Computed values

S dopant occupying the Ge position surrounded by 7 Ti and 2 Si within amorphous Ti0.62(Si,Ge)0.38 in contact with Si0.5Ge0.5 (site 6 of sample 4) by HSE06 (VASP, unrelaxed, k points: 2) → dopant segregation energy referenced to the bulk -2.59 eV, change in n-type Schottky barrier height -0.054 eV
silicon contacted by amorphous Ti0.50Si0.50 (wide sample 4) with the Si atom at site 6 of plane 1 (first neighbours: 4 Ti, 3 Si) replaced by P by r²SCAN (VASP, relaxed, force limit: 0.01) → dopant segregation energy referenced to the bulk -0.82 eV, change in n-type Schottky barrier height 0.005 eV, added volume ΔV from the dopant 0.801 Å³
a-Ti0.50(Si,Ge)0.50/Si0.5Ge0.5 (contact sample 4, dopant: Se on Ge, plane 4, site 3, NN: 1 Ge, 3 Si) by HSE06+SOC → dopant segregation energy referenced to the bulk -0.62 eV, change in n-type Schottky barrier height -0.415 eV
P for Si in plane 3 (site 1, with 1 Ge and 3 Si as neighbours) at a contact of amorphous Ti0.50(Si,Ge)0.50 on Si0.5Ge0.5, wide sample 10 by r²SCAN (our DFT code, on VASP's structure) → dopant segregation energy referenced to the bulk -0.73 eV, change in n-type Schottky barrier height -0.306 eV
Se for Si in plane 1 (site 1, with 4 Si as neighbours) at a contact of amorphous Ti0.50Si0.50 on Si, sample 20 by HSE06+SOC → dopant segregation energy referenced to the bulk -1.15 eV, change in n-type Schottky barrier height -0.400 eV
B-on-Si defect in atomic layer 3 (site 1, next to 4 Si atoms) of the Si/amorphous Ni0.50Si0.50 junction, sample 1 by r²SCAN (VASP, relaxed) → dopant segregation energy referenced to the bulk -0.4 eV, change in n-type Schottky barrier height 0.396 eV, added volume ΔV from the dopant -9.17 Å³
Sb substituting for Si in atomic plane 1 of the interface between amorphous Ti0.50(Si,Ge)0.50 and Si0.5Ge0.5 (site 1, coordinated by 3 Ge and 1 Si, sample 15) by r²SCAN (our DFT code, unrelaxed) → dopant segregation energy referenced to the bulk -1.20 eV, change in n-type Schottky barrier height -0.520 eV
In in a void on the film side of the a-Ti0.50Si0.50/Si interface (sample 23, site 1, coordinated by 4 Ti and 5 Si) by HSE06+SOC → dopant segregation energy referenced to the bulk -1.74 eV, change in n-type Schottky barrier height -0.233 eV